Computed values

crystal; case; method; remark; result
clean hexagonal 4H-SiC(11-20); "surface Si atom (bonded to 3 C, and to C of the adsorbate; level with the adsorbate-free surface's top heavy atom) beside intact adsorbed pyridine, adsorbed at a surface density of 0.93 × 10¹⁴ per cm²"; PBEsol ΔSCF on r²SCAN+rVV10 geometries; -; "Si 2p3/2 binding energy (referenced to the vacuum level of the adsorbate-free surface, calibrated to one measured line) 105.21 eV; Si 2p3/2 binding energy shift relative to the substrate peak -0.36 eV"
bare Si(100), with buckled dimers (p(2×2)); "surface Si atom (bonded to 3 Si, and to Cl of the adsorbate; 0.3 Å below the adsorbate-free surface's top heavy atom) beside the adsorbed product of the step SiCl3* → SiCl2* + Cl* (earlier: Si2Cl6 dissociates at its bond to SiCl3; SiCl3 = trichlorosilyl), coverage 0.85 per nm²"; HSE06 ΔSCF on r²SCAN+rVV10 geometries; "its lab check passed, but had no case like this; the product may have lower forms"; "Si 2p3/2 binding energy (referenced to the vacuum level of the adsorbate-free surface, calibrated to one measured line) 105.18 eV; Si 2p3/2 binding energy shift relative to the substrate peak 0.89 eV"
bare β-Si3N4(0001); "surface Si atom (bonded to 3 N, and to F of the adsorbate; 0.4 Å below the adsorbate-free surface's top heavy atom) beside intact adsorbed SF6, coverage 0.67 per nm²"; HSE06 ΔSCF on r²SCAN+rVV10 geometries; "its lab check passed, but had no case like this; the surface is metastable, as it has a lower form; at best metastable, as a reacted form is lower"; "Si 2p3/2 binding energy (referenced to the vacuum level of the adsorbate-free surface, calibrated to one measured line) 107.67 eV; Si 2p3/2 binding energy shift relative to the substrate peak 0.86 eV"
bare monoclinic ZrO2(-111); Si atom (bonded to 3 Cl and Si, and to O of the surface) of intact adsorbed Si2Cl6, coverage 0.75 per nm²; PBEsol ΔSCF on r²SCAN+rVV10 geometries; "its lab check passed, but had no case like this; at best metastable, as a reacted form is lower"; Si 2p3/2 binding energy (referenced to the vacuum level of the adsorbate-free surface, calibrated to one measured line) 107.40 eV
α-cristobalite SiO2(101) with a surface NH2 density of 4.9 nm⁻²; "Si atom (in Cl5Si2; bonded to 2 Cl and Si, and to N of the surface) of the adsorbed product of the step N-H* + Si2Cl6 → N-Si(SiCl3)Cl2* + HCl (SiCl3 = trichlorosilyl), adsorbed at a surface density of 0.61 × 10¹⁴ per cm²"; r²SCAN ΔSCF on r²SCAN+rVV10 geometries; "its lab check passed, but had no case like this; one of several forms of this termination; the surface is metastable, as it has a lower form; the product may have lower forms"; "Si 2p3/2 binding energy (referenced to the vacuum level of the adsorbate-free surface, calibrated to one measured line) 107.07 eV; Si 2p3/2 binding energy shift relative to the substrate peak 0.05 eV; Si 2p3/2 initial-state shift vs. the substrate line 0.88 eV; final-state component of the Si 2p3/2 CLS (referenced to the substrate line) -0.83 eV"
clean C54-TiSi2(001) slab; "surface Si atom (bonded to 2 Si and 4 Ti, and to Si of the adsorbate; 0.2 Å below the adsorbate-free surface's top heavy atom) beside intact adsorbed SiH2(NHtBu)2, adsorbed at a surface density of 0.64 × 10¹⁴ per cm²"; RPBE ΔSCF on r²SCAN+rVV10 geometries; "its lab check passed, but had no case like this; the thin slab distorts; the surface is metastable, as it has a lower form; at best metastable, as a reacted form is lower"; "BE(Si 2p3/2) relative to the Fermi edge with single-line experimental calibration 99.01 eV; Si 2p3/2 binding energy shift relative to the substrate peak -0.07 eV"
Ru(0001) fully covered with fcc-site H; "Si atom (in a molecule with no bond to the surface; bonded to 2 N and 2 C) of intact adsorbed SiMe2(NMe2)2, adsorbed at a surface density of 0.99 × 10¹⁴ per cm²"; RPBE ΔSCF on r²SCAN+rVV10 geometries; "its lab check passed, but had no case like this; at best metastable, as a reacted form is lower; the hole is probably overscreened in this small cell"; BE(Si 2p3/2) relative to the Fermi edge with single-line experimental calibration 100.71 eV
Si0.5Ge0.5(100) with Si–OH and Ge–H on every dimer, alternating sides along the dimer row; "Si atom (in Cl5Si2; bonded to 3 Cl and Si) of the adsorbed product of the step O-H* + Si2Cl6 → O-Si(SiCl3)Cl2* + HCl (SiCl3 = trichlorosilyl), adsorbed at a surface density of 0.82 × 10¹⁴ per cm²"; PBEsol ΔSCF on r²SCAN+rVV10 geometries; "its lab check passed, but had no case like this; one random arrangement of the alloy; the product may have lower forms"; "Si 2p3/2 binding energy (referenced to the vacuum level of the adsorbate-free surface, calibrated to one measured line) 107.59 eV; Si 2p3/2 binding energy shift relative to the substrate peak 3.83 eV"
pristine MgO (100) facet; "Si atom (in Cl3Si; bonded to 3 Cl, and to Mg of the surface) of the adsorbed product of the step Si2Cl6 → SiCl3* + SiCl3* (SiCl3 = trichlorosilyl), adsorbed at a surface density of 0.71 × 10¹⁴ per cm²"; HSE06 ΔSCF on r²SCAN+rVV10 geometries; "its lab check passed, but had no case like this; the product may have lower forms"; Si 2p3/2 binding energy (referenced to the vacuum level of the adsorbate-free surface, calibrated to one measured line) 105.82 eV
adsorbate-free Pd(111); "Si atom (in H6NSi3; bonded to 2 H and N, and to 3 Pd of the surface; one of 3 alike) of reacted trisilylamine (split into H6NSi3 (on Pd) and 3 × H (on Pd)), adsorbed at a surface density of 0.95 × 10¹⁴ per cm²"; PBEsol ΔSCF on r²SCAN+rVV10 geometries; "its lab check passed, but had no case like this; other products may be lower"; BE(Si 2p3/2) relative to the Fermi edge with single-line experimental calibration 100.19 eV